| Formula | Symmetry | Case | Functional | WF [eV] |
|---|---|---|---|---|
| LiTiFePt intermetallic | F-43m, No. 216 | (110) face, 8.3-Å-thick slab | DFT-PBEsol | 3.72 |
| yttrium silicide Y3Si | - | (010)-cut slab, about 14 Å thick, with scandium in place of the outermost yttrium | DFT-r2SCAN | 3.14 |